Simulation summary

r²SCAN run on MnCoRhSb (F-43m) finished: plasma frequency ω_p = 5.02 eV, v_F,rms = 8.58 ×10⁵ m/s, interconnect figure of merit ρλ = 16.8 ×10⁻¹⁶ Ω m², transport spin polarization P_t = 100 %
r²SCAN run on Ga3Pd2Mg2 (C2/m) finished: plasma frequency ω_p = 5.37 eV, v_F,rms = 8.50 ×10⁵ m/s, interconnect figure of merit ρλ = 15.7 ×10⁻¹⁶ Ω m², minimum plasma frequency = 4.01 eV, largest principal value of ω_p = 6.75 eV, ρ_0λ along the best axis = 11.0 ×10⁻¹⁶ Ω m²
r²SCAN run on Ni3Fe13 (Amm2) finished: plasma frequency ω_p = 5.91 eV, v_F,rms = 4.82 ×10⁵ m/s, interconnect figure of merit ρλ = 11.2 ×10⁻¹⁶ Ω m², minimum plasma frequency = 5.89 eV, largest principal value of ω_p = 5.93 eV, ρ_0λ along the best axis = 11.1 ×10⁻¹⁶ Ω m²
r²SCAN run on Sn2Ag9Sr (R-3m) finished: plasma frequency ω_p = 4.10 eV, v_F,rms = 6.85 ×10⁵ m/s, interconnect figure of merit ρλ = 21.5 ×10⁻¹⁶ Ω m², minimum plasma frequency = 3.90 eV, largest principal value of ω_p = 4.48 eV, ρ_0λ along the best axis = 18.0 ×10⁻¹⁶ Ω m²